First-principles data

Crystal, Space group, Functional, Overall uniaxial spin fraction at the conduction band minimum in HSE06 [%], Difference between the minimum direct gap and the fundamental gap (HSE06+SOC) [eV], Valence-band-edge valley splitting calculated with HSE06 [meV], Proportion of Rashba-type spin texture at the CB edge calculated with HSE06 [%], Relative weight of the Rashba component in the HSE06 valence-band-edge spin texture [%]
Cd1 Ga4 Sb4 Se1, R3m, HSE06 with spin-orbit coupling, 50, 0.00, 0.000, 100, 0.00